| Compound | Space group | Case | Theory | Remark | Result | observed |
|---|---|---|---|---|---|---|
| tantalum niobium molybdenum sulfide Ta3NbMoS10 | #8 | - | rVV10 | doubtful: the average over energy may be far from the value at the Fermi level itself, and can even change the other way | D(E) averaged from about 0.4 eV below to about 0.4 eV above EF 0.551 states/eV per atom | - |
| indium telluride In3Te | #62 | (110) surface plane, 8.8 Å thick layer | OFR2 | doubtful: it includes the strain energy of another functional's geometry | specific surface energy 0.32 J m-2 | - |
| NbWMo6 | P4/mmm | neutral Nb-on-W antisite, 32-atom cell, from the pure elements | OFR2 | doubtful: it includes the strain energy of another functional's geometry | defect formation enthalpy ΔHf -0.39 eV | - |
| BaB2SiSe6 | P1 | neutral Se vacancy (site 1 of 6), 30-atom cell, from the pure elements | MS1 | doubtful: it includes the strain energy of another functional's geometry | defect formation enthalpy ΔHf 2.03 eV | - |
| Y6BS5 | #12 | (010) surface plane, 11.6 Å thick layer | r2SCAN+SOC | doubtful: it includes the strain energy of another functional's geometry | specific surface energy 1.06 J m-2 | - |
| As2O3 | #5 | - | HSE12s | - | computed energy band gap 4.74 eV | As2O3 (phase not stated): band gap = 4.0 eV (approximate value) |
| Li5CuO4 | C2/m | neutral Li vacancy (site 2 of 3), 40-atom cell, from the pure elements | r2SCAN meta-GGA | - | defect formation enthalpy ΔHf 4.14 eV | - |
| beryllium cadmium zinc telluride BeCdZnTe3 | #156 | - | DFT (PBEsol) | - | harmonic mean of the directional hole effective masses 0.251 m0; shear modulus (VRH average) 21.83 GPa; polycrystalline Young's modulus (Hill) 56.95 GPa; C11 77.98 GPa; C12 31.62 GPa | - |
| SrRh2 | P63/mmc | - | r2SCAN meta-GGA | - | D(E) averaged from about 0.4 eV below to about 0.4 eV above EF 0.932 states/eV per atom | - |
| calcium ruthenium cobalt silicide CaRuCoSi2 | #119 | (100) surface plane, 8.0 Å thick layer | PBEsol+DMFT | - | largest local d moment surviving at long times in the paramagnet 0.497 μ_B; maximum instantaneous local moment of a d shell 1.399 μ_B; effective mass enhancement 1.409 | - |
| In2GeTe6 | #15 | - | vdW-DF2 | - | computed energy band gap 0.50 eV | - |
| cobalt aluminum silicide Co2AlSi2 | #164 | (10-10) surface plane, 6.7 Å thick layer | SevenNet-l3i5 (machine-learned potential) | - | specific surface energy 1.97 J m-2 | - |
| In2Ga2PAs3 | P3m1 | neutral Ga-on-P antisite, 32-atom cell, from the pure elements | mBEEF | doubtful: it includes the strain energy of another functional's geometry | defect formation enthalpy ΔHf 1.88 eV | - |
| indium bismuth telluride InBiTe2 | #160 | (11-20) surface plane, 13.1 Å thick layer | r2SCAN meta-GGA | - | ionization potential (IP) 4.66 eV | - |
| Ga7P3As2Sb2 | #8 | - | r2SCAN+SOC | - | computed energy separation between the highest filled and lowest empty states 0.000 eV | - |
| In2SSe2 | #12 | 2D slab, 2 ML | rVV10 | - | CBM depth below vacuum 5.17 eV | - |
| T′-La4Ni3O8 | - | Si substituting for Ni (Si_Ni) (site 1 of 2), 1 of 6 replaced | r2SCAN meta-GGA | - | cell parameter a 3.962 Å; cell parameter along the c axis 26.29 Å; ⟨d⟩ from the doped site to its 4 NNs 1.832 Å; lattice volume change on a per-atom basis 1.524 % | - |
| intermetallic V4MnAl | #123 | (110) surface plane, 6.3 Å thick layer | r2SCAN meta-GGA | doubtful | workfunction 4.66 eV | - |
| Sn2SiTe2SeS | #8 | - | HSE06 hybrid DFT | - | volume 35.8 Å3/atom | - |
| Sr2Au4Ge3Sb | C222 | Ca substituting for Sr, 1 in 6 | r2SCAN meta-GGA | - | cell parameter a 6.377 Å; lattice parameter b 6.378 Å; cell parameter along the c axis 11.04 Å; ⟨d⟩ from the doped site to its 17 NNs 3.502 Å; lattice volume change on a per-atom basis -0.656 % | - |
| NiAlNO | #129 | - | HSE06 hybrid DFT | - | computed energy band gap 0.00 eV | - |
| intermetallic Ru2Co | #187 | - | HSEsol | - | computed energy band gap 0.00 eV | - |
| intermetallic Ta2Nb2Ru | #139 | Hf substituting for Ta (Hf_Ta), 1 of 10 replaced | r2SCAN meta-GGA | - | D(E) averaged from about 0.4 eV below to about 0.4 eV above EF 0.636 states/eV per atom | - |
| Mg2Sc3Ni2 | Cmmm | (110) surface, 10.8 Å film | vdW-DF-cx | doubtful | workfunction 2.92 eV | - |